Simulation summary

compound, symmetry, method, result
tricobalt phosphide (Co3P), I-4, r²SCAN, shear modulus 77 GPa; Young's modulus 206 GPa
Mg2GeSiP4, I-4, r²SCAN, lattice thermal conductivity along a at 300 K by the Boltzmann equation in r2SCAN 21.47 W/(m K); lattice thermal conductivity along b at 300 K by the Boltzmann equation in r2SCAN 21.47 W/(m K); lattice thermal conductivity along c at 300 K by the Boltzmann equation in r2SCAN 22.00 W/(m K); free path beyond which half of the heat is carried at 300 K by the Boltzmann equation in r2SCAN 178.4 nm; mean lattice thermal conductivity with one isotope of each element at 300 K by the Boltzmann equation in r2SCAN 22.55 W/(m K); share of the heat-carrying phonons' scattering that is by four-phonon collisions at 300 K by the Boltzmann equation in r2SCAN 6.1 %
ZrWO4, P2/c, r2SCAN+U, net magnetic moment 0.00 μB per atom
magnesium sesquicarbide (Mg2C3), C2/m, "PBEsol, with HSE06's band energies", "acoustic phonons' share of the holes' resistance, to the nearest 5% 25 %; momentum relaxation time of holes 19 fs; hole mobility from full matrix elements, along the best axis 63 cm²/(V s); size of the Seebeck coefficient with 10¹⁸ holes per cm³, by that model 520 μV/K; holes' density-of-states mass on HSE06's bands 2.19 mₑ; weighted hole mobility, the mobility times the density-of-states mass to the power 3/2 94 cm²/(V s)"